Calculated properties

gas-phase dissociative electron attachment e⁻ + tBuNHNH2 → CH3C(CH2)(CH3)NHNH2 + H⁻, parent molecule: tert-butylhydrazine by ωB97M-V//ωB97X-D3(BJ) (remark: not checked against measurements) -> thermodynamic threshold energy at 0 K 3.55 eV